DFT results

Q: What does PET-OMat-S (machine-learned potential) give for Li3LaBi2 in P-3m1 (-2% biaxial strain in the (0001) plane) (remark: without LO-TO splitting)?
A: The highest zone-center phonon is 362 cm⁻¹.

Q: What does HSE06@PBE give for In₂GaAlS₆ in No. 187 (pressure: 2 GPa)?
A: The theoretical band gap is 1.35 eV.

Task: estimate the r²SCAN result for B1-MoN in No. 225.
Answer: density of states within about 0.2 eV of the Fermi level 0.842 states/eV per atom

Task: estimate the r²SCAN result for TiGeO₄ in No. 216.
Answer: theoretical smallest direct gap 4.965 eV